Computed values

When SrTi2O5 in Pmmn is calculated with DFT-r2SCAN, the energy above competing phases is 16 meV/atom.
When cubic Rb$_2$TlSbCl$_6$ in Fm$\bar{3}$m, No. 225 is calculated with DFT-HSE06, the calculated band gap is 1.99 eV.
When tetragonal Na$_2$SnP$_4$O$_{12}$ in P4/n, No. 85 is calculated with DD-r²SCANH with spin-orbit coupling, the excess of the least direct gap over the band gap by DD-r2SCANH is 0.03 eV.
When Sc2NiSi2 in Immm is calculated with DFT-PBE, the net magnetic moment is 0.00 μB per atom.